First-principles data

Formula & Space group & System & Functional & Remark & Result \\
\hline
O(2×1)/W(110) with threefold-hollow adsorption at θ_O = 0.5 & - & F atom (in F5Mo; bonded to Mo; F-Mo 1.82 Å) of reacted MoF6 (split into F5Mo (on O and W) and F (on W)), areal coverage of 0.88 per square nanometer & RPBE ΔSCF on r2SCAN+rVV10 geometries & not checked against measurements; other products may be lower & ΔBE(F 1s) vs. F bonded to Mo in MoF6(g) (adsorbate-free surface work function Φ added) -3.58 eV \\
an As dangling bond (backed by two Ga and one As) near the interface of Al2O3 on As-terminated GaAs(001) & - & 1.2 Å into the GaAs from interface 1, the upper As-terminated (001) face of GaAs against Al2O3, total charge 0, reaction: As-H → bare As + H on a nearby anion & RPBE + transition-state theory with a kT/h prefactor & one path at one site in one model; not checked against measurements & decadic logarithm of the forward rate constant in 1/s, corrected for zero-point energy, at 125 °C -2.0; decadic logarithm of the forward rate constant in 1/s, corrected for zero-point energy, at 400 °C 4.3; decadic logarithm of the ZPVE-corrected rate constant of the reverse reaction in s⁻¹ at 125 °C 2.8; decadic logarithm of the ZPVE-corrected rate constant of the reverse reaction in s⁻¹ at 400 °C 7.1 \\
4H-SiC & P63mc & S on C's site next to interstitial N, 4H polytype, charge 0, spin 1/2, on the hexagonal site of C, about C1 symmetry, nucleus: Si with 3 C at 1.84 to 1.88 Å, 1 S at 2.14 Å and 1 Si at 2.63 Å, with the most spin & r2SCAN on HSE06 geometries & this charge is never the stable one; the isotropic part lacks core polarization & ²⁹Si Fermi contact term -113 MHz; anisotropic ²⁹Si hyperfine constant b (A∥ = a + 2b) -29.4 MHz \\
β-Si3N4 & P63/m & Rh on Si's site, charge 0, spin 1/2, about Cs symmetry, nucleus: Si with 4 N at 1.71 to 1.72 Å, 3.11 Å from the atom with the most spin & r2SCAN on HSE06 geometries & the isotropic part lacks core polarization & ²⁹Si Fermi contact term -11.1 MHz; anisotropic ²⁹Si hyperfine constant b (A∥ = a + 2b) -1.72 MHz \\
AlCl* -> Al* + Cl* on Al/Ru-terminated RuAl (110) & - & - & rev-vdW-DF2 & this method puts whole depositions too far uphill & reaction energy with each species adsorbed separately 0.32 eV \\
Si(111), with one OH on each top Si atom & - & ordered monolayer of the silanetriol C8H20O3Si (O-H* + R-Si(OH)3 → O-Si(OH)2R* + H2O, R = octyl), areal density 3.13 nm⁻², 2-molecule supercell & rev-vdW-DF2 & the silanes aren't cross-linked & number of tail bonds in the gauche conformation 0 per cell; average number of bonds between adsorbate and surface, Nb 1 per molecule; mean molecule–substrate silicon–oxygen bond distance 1.65 angstrom \\
single V atom on unsupported 1H-phase WSe2 monolayer with one substitutional O at an upper-face Se site & - & at the highest point of the minimum-energy path through the sheet & r2SCAN+rVV10 & the path crosses beside the opening & distortion energy of the sheet 4.81 eV \\
InGaZnO4 (IGZO) & P2/m & defect pair of a Mg atom occupying a Zn lattice site and an In-site vacancy, cations ordered, In site, first shell of 6 O with mean distance 2.19 Å, m_tot = 2 μB at q = -1 and 1 μB at q = -2 & DD-r2SCAN & the same atoms are lower as another defect; from an extrapolated curve; such barriers missed their lab check, and real ones can be far lower & electron capture barrier Eb (classical, CCD, initial charge state q = -1) 0.11 eV; classical barrier for hole capture at charge state -2 (configuration-coordinate diagram) 0.18 eV \\
aminated monoclinic HfO2(001) bearing 3.8 μ-NH2 and 3.8 μ-OH per nm² & - & band of the scissor of NH2 bonded to two Hf (one mode per cell) at the reacting site after the step N-H* + MoO2Cl2 → N-MoO2Cl* + HCl, supercell cross-section 1.1 nm² & r2SCAN+rVV10 & such values missed their lab check in r2SCAN+rVV10; the product may have lower forms & harmonic normal-mode frequency 1563 cm^-1; harmonic freq. (deuterated, H → D) 1149 cm^-1 \\
O vacancy decorated with 2 H atoms in the interfacial region of HfO2 on Ge(001) & - & interface 1 (upper Ge(001) against HfO2) + 0.4 Å into a-HfO2 & DFT-HSE06 & one site in one model; a metastable level; includes a wider rearrangement of the stack; this method missed its lab check & Fermi energy relative to the Ge VBM at which charge states +1 and 0 are equally stable 0.11 eV \\
wurtzite GaN & P63mc & B on Ga's site next to Fe on Ga's site, in its lowest form at each charge & DFT-HSE06 & not checked against measurements & charge-state transition level (-1/0) referenced to the VBM 2.58 eV; pressure derivative of the (0/-1) level position above the valence-band maximum 12 meV/GPa; pressure derivative of the (0/-1) level depth below the conduction-band minimum 26 meV/GPa \\
amorphous gallium zinc oxide with an atomic Ga:Zn ratio of 1:2 & - & O atom (of a hydroxyl; neighbours Zn at 1.87 Å (which has 4 O), Zn at 1.93 Å (4 O); H at 0.972 Å; 0.97 Å from the defect) at interstitial H (charge +1; as a hydroxyl; nearest metals Zn at 2.4 Å, Zn at 2.5 Å, Ga at 2.6 Å, Zn at 2.7 Å and Ga at 3.4 Å), convolved with a 1 eV broadening function, energies calibrated on the observed peak of ZnO & r2SCAN with a full core hole & not checked against measurements; a learned potential made the glass; includes a lasting rearrangement of the glass & O K-edge peak absorption cross section (single peak) 1.51 Mb \\
amorphous Hf2Si2O5N2 & - & one H2O molecule & transition-state theory on r2SCAN on r2SCAN+rVV10 geometries & not checked against measurements; a learned potential made the glass; may hold only below about 10^-5 Pa; for the intact gas, which may also react with the glass; may be too low, as a cell with no path isn't counted; uncertain by an order of magnitude or more; a real film may be far more permeable; in some cells the gas reacts beyond the saddle, or a lower path may be missing & dilute-gas permeability at 25 °C (log10 of the value in mol/(m s Pa), median of 4 cells) -52.5 \\
SiO2/4H-SiC structure with polar interfaces & - & C atom (bonded to 1 Cl at 1.77 Å and 3 Si at 1.87 to 1.88 Å; bonded to the added Cl; 1.0 Å into the 4H-SiC from the interface at the C face (000-1) of 4H-SiC) at a C dangling bond (backed by three Si) with added Cl (charge 0; 0.1 Å into the 4H-SiC from the interface at the C face (000-1) of 4H-SiC) in a stack & DFT-HSE06 & one small model of the interface & ground-state C partial charge from intrinsic atomic orbitals -0.80 e \\
threefold-coordinated Si atom with one dangling bond and three C neighbours, near the interface between Al2O3 and 4H-SiC(0001) & - & 0.8 Å into the 4H-SiC from interface 1, the Si face, (0001), of 4H-SiC against Al2O3, total charge 0, reaction: Si• + NH3 → Si-NH2 + H & LC-ωPBE & one path at one site in one model; an end point may not be fully relaxed; the path dips below its start; not checked against measurements & initial-state energy on the reaction path, measured from the bare neutral dangling bond and isolated NH3 0.33 eV \\
O abstraction from HCHO* forming CH2* and O* on Mo(110) functionalized with 2.3 acac per nm² & - & 1.75 nm² cell, acac: acetylacetonate & rev-vdW-DF2 & this method missed its lab check on clean surfaces' barriers; the layer has a lower arrangement that the search missed; the clean surface's cell may differ in width & change in apparent activation energy relative to the clean surface, both measured from the gas phase 0.48 eV \\